Q: What does HISS give for Ta3TiC4 (R-3m)?
A: The density of states within about 0.2 eV of the Fermi energy is 0.234 states/eV per atom.

Task: estimate the SOGGA11 result for a neutral vacancy on the Ba sublattice (V_{Ba}) in BaPt3Ni2 (P6/mmm) (periodic cell with 36 atoms).
Answer: density of states within about 0.4 eV of the Fermi energy 1.343 states/eV per atom

Task: estimate the r2SCAN+rVV10 result for a H dopant on a F site (H_{F}) (site 3 of 3) in Ge2SnF8 (C2/m) (sublattice concentration 1/24).
Answer: lattice parameter a 9.440 angstrom, lattice parameter b 7.167 angstrom, unit-cell parameter c 4.970 angstrom, ⟨d_NN⟩ (dopant site, 2-fold coordination) 2.201 angstrom and lattice volume change on a per-atom basis -2.974 %

Task: estimate the SCAN result for Ta3SiGe4 (P-43m).
Answer: density of states within about 0.4 eV of the Fermi energy 0.734 states/eV per atom

Q: What does GGA-PBEsol give for the (100) face of TaRu2Ge (I4/mmm) (8.3 Å slab)?
A: The E_vac − E_F is 4.58 eV.

Q: What does r²SCAN give for the (001) surface of Na4LiI5 (Immm) (11.2 Å film)?
A: The γ_surf is 0.25 J m-2.

Q: What does OFR2 give for TiNbTa8Mo2 (P-1) (remark: doubtful: it includes the strain energy of another functional's geometry)?
A: The ΔE_mix vs. C2/m NbTa4Mo and C2/m TiTa4Mo is 1.335 meV atom⁻¹.

Q: What does HSE06+D3(BJ) give for a sheet of ScHCl (R-3m) (1 layer) (remark: doubtful)?
A: The E_vac − E_F is 3.42 eV.